{"compound": "Nb₂PtS₈Sn", "system": "V_S (q = 0) defect (site 1 of 8) in a sheet, 36-site supercell, all Δμ = 0 relative to the elemental phases", "method": "optB88-vdW", "remark": "doubtful: it includes the strain energy of another functional's geometry", "formation energy E_f [eV]": 2.0}
{"compound": "tetragonal Al₄As₄GaSb (100) surface", "space_group": "I-4m2", "system": "8.2 Å thick film", "method": "r²SCAN+rVV10", "IP [eV]": 5.2}
{"compound": "monoclinic SSe₇Sn₃V", "space_group": "Cm", "system": "sheet, 2L", "method": "r²SCAN+D3(BJ)", "density of states within about 0.2 eV of the Fermi energy [states/eV per atom]": 0.191, "spin polarization near EF [%]": 49.65, "maximum atom-resolved spin moment [μB]": 1.248}
{"compound": "tetragonal ClOTb (100) surface", "space_group": "P4/nmm", "system": "5.8 Å thick film", "method": "r2SCAN", "remark": "doubtful: the cell isn't fully relaxed", "maximum atom-resolved spin moment [μB]": 5.889}
{"compound": "monoclinic NbO₄V (001) surface", "space_group": "C2/m", "system": "12.5 Å thick film", "method": "AM05", "density of states within about 0.2 eV of the Fermi energy [states/eV per atom]": 0.571, "spin polarization near EF [%]": 99.68, "maximum atom-resolved spin moment [μB]": 1.775}
{"compound": "trigonal GeHgS (11-20) surface", "space_group": "P3m1", "system": "7.1 Å thick film", "method": "LDA", "IP [eV]": 5.5}
{"compound": "monoclinic HgMg₃STe₄Zn", "space_group": "Cm", "method": "PBEsol", "mean separation ⟨d⟩ between zinc and its 4 closest neighbors [Å]": 2.581, "mean separation ⟨d⟩ between mercury and its 4 closest neighbors [Å]": 2.767}
{"compound": "tetragonal BNaO₄Ti", "space_group": "I-4", "system": "Sr_Na defect, 1-in-5 replacement", "method": "HSE06", "calculated largest spacing between adjacent energy levels near the Fermi level [eV]": 3.703, "calculated energy gap between occupied and unoccupied states [eV]": 2.184, "total spin magnetic moment of the cell [μB]": 1, "maximum atom-resolved spin moment [μB]": 0.742}
{"compound": "PbGe5Se6", "space_group": "P-62m", "method": "r2SCAN", "ΔEf [eV/atom]": -0.1}
{"compound": "hexagonal CrRu₂ (10-10) surface", "space_group": "P6₃/mmc", "system": "7.1 Å thick film", "method": "r2SCAN", "remark": "doubtful", "magnetization M [μ_B/atom]": 0.2}
{"compound": "Sc5Sn3", "space_group": "P63/mcm", "system": "Bi substituting for Sn, 1 in 12", "method": "mBEEF", "density of states within about 0.4 eV of the Fermi energy [states/eV per atom]": 0.697}
{"compound": "orthorhombic Nb₂Ru₅Ta (100) surface", "space_group": "Pbam", "system": "13.5 Å thick film", "method": "r²SCAN+SOC", "remark": "doubtful: it includes the strain energy of another functional's geometry", "surface energy [J/m2]": 3.0}
{"compound": "orthorhombic Ir₂Rh (001) surface", "space_group": "Immm", "system": "16.2 Å thick film", "method": "PBEsol", "surface energy [J/m2]": 3.6}
{"compound": "orthorhombic NbO₈Sc₂Ta", "space_group": "Immm", "system": "N_O defect (next to 2 Sc and 1 Ta), 12.5% N substitution", "method": "r2SCAN", "lattice parameter a [Å]": 6.273, "unit cell dimension b [Å]": 6.783, "lattice constant c [Å]": 6.854, "lattice volume change on a per-atom basis [%]": 1.825}
{"compound": "SnSi2", "space_group": "P2/m", "system": "As substituting for Si (site 2 of 4), 1 in 16", "method": "r2SCAN", "remark": "doubtful", "total spin magnetic moment of the cell [μB]": 0.259, "maximum atom-resolved spin moment [μB]": 0.053}
{"compound": "Au5Cu3", "space_group": "Cmmm", "method": "optB88-vdW", "density of states within about 0.4 eV of the Fermi energy [states/eV per atom]": 0.278}